First-principles data

the gas-phase ligand exchange Hf(CH3)F3 + Al(CH3)3 → Hf(CH3)2F2 + Al(CH3)2F was studied in PW6B95-D3(BJ)//ωB97X-D3(BJ) (remark: not checked against measurements), where its molar reaction enthalpy ΔrH at T = 298 K equals 23.6 kJ/mol.

Within rev-vdW-DF2, the decomposition of surface-bound SiH3CH3 to surface-bound SiH2CH3 and H on Si-terminated IrSi(011) (b < a < c) bearing an Si precoverage of 7.6 per nm² (cell cross-section 1.57 nm^2) (remark: this method missed its lab check on clean surfaces' barriers) is found to have a reaction barrier measured from the adsorbed reactant of 0.23 eV, an ETS − E(separately adsorbed products) of 1.12 eV and a transition-state energy relative to the gas-phase reactant of -0.17 eV.

N on C's site next to Sn on C's site in C (Fd-3m) (charge +1, atom: Sn with 6 C at 1.87 to 2.57 Å and 1 N at 1.91 Å, part of the defect) was studied in PBEsol ΔSCF on r2SCAN geometries (remark: such values missed their lab check, which had only other elements; one k-point can split like atoms by about 0.3 eV), where its ΔEB(Sn 3d) relative to Sn_C (q = 0) equals 1.57 eV.

Within HSE, Al on In's site with added F near the interface of amorphous HfO2 on amorphous In2O3 (6.7 Å into the amorphous In2O3 from interface 1) (remark: one site in one model; includes a wider rearrangement of the stack; not checked against measurements) is found to have an Eb(F) at constant q = 0 (vs. free F atom, Eb > 0 means bound) of 2.28 eV, a binding energy of F relative to a free F atom (positive if bound), Fermi level at the VBM of amorphous In2O3 of 5.74 eV, a binding energy of F relative to a free F atom (positive if bound), Fermi level at midgap of amorphous In2O3 of 3.70 eV and an energy gain on capture of a free F atom (positive if bound), Fermi level at the a-In2O3 conduction band minimum of 3.06 eV.

gaseous GaCl3(OH2) (name: aquatrichlorogallium) was studied in binary-encounter-Bethe (BEB) theory on G0W0 levels//ωB97X-D3(BJ) (remark: not checked against measurements), where its σ_ion (total, electron impact, 12 eV) equals 0.105 Å², its σ_ion (total, electron impact, 15 eV) equals 2.11 Å², its σ_ion (total, electron impact, 20 eV) equals 5.62 Å², its σ_ion (total, electron impact, 30 eV) equals 10.3 Å², its σ_ion (total, electron impact, 50 eV) equals 14.1 Å² and its σ_ion (total, electron impact, 70 eV) equals 14.9 Å².

the pre-reactive complex for gas-phase ligand exchange between WH2(O)Cl2 and BH3 to form WH3(O)Cl and BH2Cl (singlet spin state) was studied in ωB97X-D3(BJ), where its entropy difference ΔS vs. free reactants (298 K, 1 bar) equals -155.4 J/(mol K), its additional inter-reactant W–B bond distance equals 2.18 Å, its Mayer bond order of the additional W–B bond between the two reactants equals 0.61, its additional inter-reactant W–H bond distance equals 2.14 Å, its Mayer bond order of the additional W–H bond between the two reactants equals 0.19 and its additional inter-reactant H–B bond distance equals 1.30 Å.

The reaction Ba* + 2 F* + 2 SiI4(g) → Ba vacancy + BaI2(g) + 2 SiFI3(g) at a top Ba atom (originally bonded to 7 F) on BaF2 (111) (1.48 nm^2 surface supercell) was studied in RPBE//r2SCAN+rVV10 (remark: r2SCAN+rVV10 missed its lab check on which materials etch), where its overall reaction energy, normalized per atom removed equals 2.83 eV.

F on N's site near the interface of Si3N4 on the polar faces of GaN (1.2 Å into the GaN from interface 1, the Ga face, (0001), of GaN against Si3N4) was studied in TASK (remark: one site in one model; shallow levels aren't counted), where its stable charge state at the VBM of GaN equals 2 e and its stable charge state at the CBM of GaN equals 0.00 e.

The tantalum–yttrium complex (Ta_{Hf}–Y_{Hf}) in monoclinic hafnium(IV) oxide (P21/c, no. 14) (charge -1, spin 1/2, about C1 symmetry, nucleus: Hf with 7 O at 2.01 to 2.28 Å, 3.4 Å from the atom with the most spin) was studied in r2SCAN on HSE06 geometries, where its integrated spin magnetization in the atom's Voronoi volume equals 0.013 electrons.

The complex formed by a germanium-for-silicon substitution and a vanadium-for-silicon substitution in 4H-carborundum (P63mc, no. 186) (4H polytype, charge 0, spin 1/2, on the hexagonal site of Si and the quasi-cubic site of Si, about Cs symmetry, nucleus: C with 3 Si at 1.86 to 1.89 Å and 1 V at 1.95 Å, 1.95 Å from the atom with the most spin) was studied in DD-PBE0 on HSE06 geometries, where its ¹³C Fermi contact term a equals -16.4 MHz, its anisotropic ¹³C HFC A_aniso (A∥ = A_iso + 2A_aniso) equals -0.82 MHz and its integrated spin magnetization in the atom's Voronoi volume equals -0.015 electrons.

Within B3LYP-D4/C-PCM with no outer waters, aqueous-phase [As(H2PO4)2(OH)] (trigonal pyramidal, singlet, ligand bound by 2 phosphoryl O, protonated at phosphoryl O ×4; ligand, in any protonation state: phosphate) is found to have a bond length As–O(phosphoryl) of 1.872 Å and a length of the As–O(H) bond of 1.772 Å.

Y on Zr's site next to interstitial H in ZrSiO4 (I41/amd) (charge 0, C1 symmetry, local vibrational mode: the 3rd highest of 4, in a phonon gap) was studied in r²SCAN (remark: its lab check passed, but had no case like this; the structure may be metastable in r2SCAN), where its wave number within the harmonic approximation equals 785 cm⁻¹ and its ¹⁸O-labelled mode wavenumber in the harmonic approximation (label replacing one ¹⁶O at 0.99 Å from the H of the defect) equals 770 cm⁻¹.

Interstitial gold (Au_{i}) in ordered In0.25Al0.75P (P-43m, no. 215) (chemically ordered alloy) was studied in DD-RSH-CAM (remark: a lower state may be missing; this method missed its lab check on levels), where its zero-phonon line for hole capture in charge state 0 equals 1.87 eV, its E_rel (h⁺ capture at q = 0) equals 0.45 eV, its average vibrational quantum for hole capture by a center of charge 0 equals 28 meV, its Huang–Rhys factor (lower bound) for hole capture in the 0 charge state equals 16.3, its classical barrier height Eb for nonradiative h⁺ capture at q = 0 equals 1.11 eV and its PL peak position for radiative hole capture by the 0 charge state equals 1.42 eV.

SiBr3CH3 adsorbed on Si-terminated ZrSi2(021) (axes c < a < b) was studied in optB88-vdW//rev-vdW-DF2 (remark: the same calculation in rev-vdW-DF2 missed its lab check), where its chemisorption or physisorption energy (negative if bound) equals -0.62 eV and its formation energy with CH4(g), SiH4(g), HBr(g) and H2(g) as reference species equals -2.94 eV.

Within LAK on r2SCAN geometries, an O atom (bonded to 2 Ga and 1 Zn; 3.98 Å from the defect) at interstitial H (charge -1; as a hydroxyl; nearest metals Ga at 2.3 Å, Ga at 2.4 Å, Ga at 2.6 Å, Zn at 2.7 Å and Ga at 3.1 Å) in amorphous Ga-Zn oxide (Ga:Zn = 5:1) (remark: such values missed their lab check; a learned potential made the glass; metals trap two of the electrons) is found to have a ¹⁷O quadrupole coupling C_Q (eQV_zz/h) of 4.99 MHz.

Randomly placed Ta atoms on W sites in WC (P-6m2) (11.8 per 100 lattice sites, or 24% of the W sites) was studied in r2SCAN on PBEsol geometries, where its approximate relative contribution of tungsten to the PDOS at EF equals 57 %, its approximate relative contribution of carbon to the PDOS at EF equals 14 % and its approximate relative contribution of tantalum to the PDOS at EF equals 29 %.

the gas-phase dissociative electron attachment e⁻ + VCpF → VCp⁻ + F was studied in CCSD(T)//ωB97X-D3(BJ) (remark: not checked against measurements; a ground state's spin is unsure), where its thermochemical threshold at 0 K equals 6.39 eV.

Within LAK ΔSCF on r2SCAN geometries, the O atom (of those within 4 Å) whose 1s level changes most at an O vacancy (charge +2) in non-crystalline In-Ga oxide of metal composition In:Ga = 2:1 (remark: not checked against measurements; a learned potential made the glass; some sites aren't minima in HSE06; some sites include a lasting rearrangement of the glass) is found to have an O 1s XPS BE shift variability between sites (1 SD, n = 35) of 0.43 eV.

Within RPBE on r2SCAN geometries, iron diffusion via vacancies in AuAl2 (gold dialuminide) (Fm-3m, no. 225) (substitutional on the Al site, paired with V_Al) (remark: not checked against measurements) is found to have a vacancy–solute binding energy, positive for attraction of 0.31 eV.

Within DD-RSH-CAM, a gadolinium-for-bismuth substitution (Gd_{Bi}) in BiSbTe3 (P2/m, no. 10) (chemically ordered alloy) is found to have a Gd–Te nearest-neighbour bond length for charge 0 of 3.09 Å and an off-center distance of the Gd dopant, charge state 0 of 0.14 Å.

F diffusion along the Σ11 (332)[1-10] symmetric tilt grain boundary in bcc Mo was studied in r²SCAN (remark: this method missed its lab check), where its sum of migration energy along [1-10] and any defect formation energy equals 2.01 eV, its sum of migration energy along [11-3] and any defect formation energy equals 1.06 eV, its activation energy difference relative to bulk diffusion, along the easiest direction equals 0.49 eV and its activation energy in the easiest direction minus the bulk value, plus the segregation energy equals -1.95 eV.

Within r2SCAN+rVV10 on r2SCAN geometries, the recoil ejection of O from the surface of O-modified W(110) (14.2 O nm⁻² added to the bare surface) (0.85 nm² slab at 0 K, outermost O launched along the outward normal, 3 bonds to substrate W) (remark: the same calculation in r2SCAN missed its lab check on differences between elements' cohesive energies) is found to have an energy required to fully detach neutral O without re-optimisation of any atomic positions of 6.89 eV.

Within r²SCAN, an O atom (bonded to 2 In and 1 Ga; 2.63 Å from the defect) at interstitial H (charge +1; as a hydroxyl; nearest metals Zn at 2.5 Å, Ga at 2.5 Å, Zn at 2.5 Å, In at 2.7 Å and In at 2.7 Å) in non-crystalline In–Ga–Zn oxide with [In]:[Ga]:[Zn] = 2:1:2 (remark: such values missed their lab check; a learned potential made the glass; includes a lasting rearrangement of the glass) is found to have a ¹⁷O quadrupole coupling C_Q (eQV_zz/h) of 3.92 MHz and a quadrupolar asymmetry of 0.27.

Within RPBE on r2SCAN geometries, indium diffusion via vacancies in NiAl (nickel monoaluminide) (Pm-3m, no. 221) (initial configuration In on Ni site plus V(Ni), ground-state pair has In shifted to the Al site) (remark: the same calculation in r2SCAN missed its lab check; an upper bound) is found to have an activation energy for diffusion with a frozen-in vacancy concentration of 2.04 eV.